First-principles data

[DFT-PBEsol] cubic Sn7Si [No. 215]: bulk modulus B0 = 45 GPa
[MACE-MPA-0 (machine-learned potential)] KAuBrI [R3m], at 1.5 GPa: volume = 33.0 Å3/atom